Computed values

## Ni(CH3)Cl* + H* → NiCl* + CH4* on Al-terminated NiAl(100)
harmonic transition-state theory on optB88-vdW//rev-vdW-DF2 results
remark: the same calculation in rev-vdW-DF2 missed its lab check on barriers
log10 of the forward rate constant in site⁻¹ s⁻¹ at 200 °C and unit coverages: 0.7
log10 of the forward rate constant in site⁻¹ s⁻¹ at 300 °C and unit coverages: 3.0
log10 of the forward rate constant in site⁻¹ s⁻¹ at 400 °C and unit coverages: 4.5
log10 k_b (s⁻¹ per site, unit coverages) at 300 °C: 5.4

## the reaction SiHF* → SiF* + H* on Pt(111)
harmonic transition-state theory on optB88-vdW//rev-vdW-DF2 results
remark: the same calculation in rev-vdW-DF2 missed its lab check on barriers; the saddle is mainly another motion than the bond's breaking
log10 k_f(200 °C) in s⁻¹: 11.6
log10 k_f(300 °C) in s⁻¹: 11.8
log10 k_f(400 °C) in s⁻¹: 11.9
log10 k_b (s⁻¹ per site, unit coverages) at 300 °C: 5.1

## formation of 2 O* from O2* on Rh(211) carrying 1.7 EtCp groups/nm², periodic surface cell of 1.78 square nanometres
harmonic transition-state theory on RPBE//rev-vdW-DF2 results
remark: it may split as it lands
log10 k_f(200 °C) in s⁻¹: 11.4
log10 k_f(300 °C) in s⁻¹: 11.7
log10 k_f(400 °C) in s⁻¹: 11.9

## the reaction Al(N(CH3)2)2F* → Al(N(CH3)2)F* + N(CH3)2* on Al-terminated D023-ZrAl3(110)
harmonic transition-state theory on RPBE//rev-vdW-DF2 results
log10 k_f(200 °C) in s⁻¹: 5.4
log10 k_f(300 °C) in s⁻¹: 6.8
log10 k_f(400 °C) in s⁻¹: 7.8
log10 k_b (s⁻¹ per site, unit coverages) at 300 °C: 3.8
log10 of the probability of reaction per surface impingement from the gas at 300 °C: 0.0

## reaction Mo(PhMe)2* → Mo(PhMe)* + PhMe* on Mo(110) precovered with 9.1 O per nm², periodic surface cell of 1.75 square nanometres
harmonic transition-state theory on rev-vdW-DF2 results
remark: this method missed its lab check on clean surfaces' barriers; includes a transfer of charge that depends on the cell, and is probably overstated; the barrier may be too high, as the path starts above the reactants' lowest state; the path may rise further; only an estimate, as no saddle converged; may be too fast, as any rise to the separated fragments isn't counted
log10 k_f(200 °C) in s⁻¹: -4.1
log10 k_f(300 °C) in s⁻¹: -1.4
log10 k_f(400 °C) in s⁻¹: 0.6

## H abstraction from adsorbed AlH3(N(CH3)3), giving AlH2(N(CH3)3)* + H*, on Al/Ru-terminated RuAl(110)
harmonic transition-state theory on r2SCAN+rVV10//rev-vdW-DF2 results
remark: the same calculation in rev-vdW-DF2 missed its lab check on barriers; it probably has a faster way to split; the slab's lower magnetic state isn't used
log10 k_f(200 °C) in s⁻¹: 12.8
log10 k_f(300 °C) in s⁻¹: 12.9
log10 k_f(400 °C) in s⁻¹: 13.0
log10 k_b (s⁻¹ per site, unit coverages) at 300 °C: 8.4
log10 of the probability of reaction per surface impingement from the gas at 300 °C: 0.0

## the reaction N2O* → NO* + N* on Ir(111) precovered with 2.5 Me-amd per nm², 1.61 nm² cell, Me-amd: N,N'-dimethylacetamidinate
harmonic transition-state theory on RPBE//rev-vdW-DF2 results
remark: the barrier may be too high, as the path starts above the reactants' lowest state
log10 k_f(200 °C) in s⁻¹: 5.6
log10 k_f(300 °C) in s⁻¹: 6.8
log10 k_f(400 °C) in s⁻¹: 7.7
log10 k_b (s⁻¹ per site, unit coverages) at 300 °C: -4.3
log10 γ (reaction probability per gas-phase collision with the surface, no blocking by the layer, 300 °C): -9.4

## the reaction NH3* + I* → NH2* + HI* on Al/Cu-terminated θ-CuAl2(101)
harmonic transition-state theory on RPBE//rev-vdW-DF2 results
remark: only an estimate, as no saddle converged
log10 of the forward rate constant in site⁻¹ s⁻¹ at 200 °C and unit coverages: -3.1
log10 of the forward rate constant in site⁻¹ s⁻¹ at 300 °C and unit coverages: -0.4
log10 of the forward rate constant in site⁻¹ s⁻¹ at 400 °C and unit coverages: 1.6
log10 k_b (s⁻¹ per site, unit coverages) at 300 °C: 10.1